First-principles data

Compound & Space group & Functional & Remark & Result \\
\hline
Ag$_2$HgGeSe$_2$Te$_2$ & Fmm2 & PBEsol+D3(BJ) & doubtful: it includes the strain energy of another functional's geometry & formation energy from the elements -0.01 eV per atom \\
Pb$_2$IrO$_3$ & Immm & HSE06 hybrid DFT & - & minimum optical phonon frequency ω$_{min}$ at the Γ point (imaginary modes negative) -134.3 cm^-1 \\